Calculated properties

Task: estimate the DFT (PBEsol) result for CdZn2Se2S in Cc.
Answer: longitudinal wave velocity of the polycrystalline aggregate 4.314 km s⁻¹, transverse elastic wave velocity in the polycrystal 2.177 km s⁻¹ and θD^el 255.4 K